First-principles data

r2SCANh run on Ni2Mo3O11 [P-1, #2] finished: formation energy = -1.90 eV/atom
G0W0 with spin-orbit coupling run on Sr2Bi2HfTa2O12 [Pc] finished: calculated band gap = 4.11 eV